Calculated properties

A (001) thin film of AlAs (roughly 8 Å in thickness, outermost Al sites occupied by B) was studied in DFT (PBEsol), where its work function equals 5.44 eV. A Cd substitutional on Bi in BiMg<sub>3</sub> (Pm-3m, #221) (12.5% Cd substitution) was studied in DFT (PBE), where its density of states within about 0.4 eV of the Fermi level equals 0.378 states/eV per atom. Within DFT-LDA, a freestanding sheet of GaInNSb (Cm, #8) (1L) (remark: doubtful) is found to have a density of states within about 0.2 eV of the Fermi level of 0.215 states/eV per atom. A freestanding sheet of MoSeTe (P3m1, #156) (4-layer) was studied in DFT-LDA (remark: doubtful), where its work function equals 4.39 eV.